First-principles data

Calculations on cubic YGaF6 (Fm-3m) with SevenNet-0 (machine-learned potential) (remark: without LO-TO splitting) yield a highest zone-center phonon frequency of 610 cm-1.
With PET-MAD-S 1.6 (machine-learned potential), we obtain for trigonal beryllium silicon nitride (P3m1) an energy relative to the Pna21 order of 166.7 meV/atom.
Calculations on Y2Au3Si (Pmm2) (+1.5% biaxial strain in the (100) plane) with DFT (r2SCAN) yield a longest distance from Au to its first shell of neighbours of 3.536 Å and a strain normal to the (100) plane of -1.453 %.
Calculations on tetragonal HfZr2Mg3 (I4/mmm) with DFT (r2SCAN) yield a volume of 21.5 Å³/atom.
Calculations on tetragonal Ir6SnGe (P4/nbm) with DFT (r2SCAN) yield a density of states within about 0.4 eV of the Fermi level of 0.620 states/eV per atom and an energy relative to the I-42m order of -7.596 meV/atom.
Calculations on rhombohedral BaGa2PbO6 (R-3) with SevenNet-0 (machine-learned potential) yield a bulk modulus of 88 GPa.
With DFT-PBEsol, we obtain for Be3SeTe2 (Cc) a formation energy of -0.48 eV/atom.
With PET-OMat-S (machine-learned potential), we obtain for NbNi6Si (P4/mmm) a lowest optical phonon at the zone centre (negative if imaginary) of 145.8 cm⁻¹.